Calculated properties

1. aqueous cleavage of the As-O bond of As(OH)2-OAs(OH)2 (a cluster model of the native oxide of a III-V compound of As) by OH⁻, microsolvated by 3 extra waters, 1 mol/L etchant, associative route: LC-ωPBE-D3(BJ)/SMD//B3LYP-D4 (remark: this method missed its lab check) Gibbs energy barrier at 25 °C (largest rise from the reactants or any minimum reached first) 50.9 kJ/mol, log10 of the Eyring rate per bond in s⁻¹ (25 °C, 1 mol/L of etchant) 3.9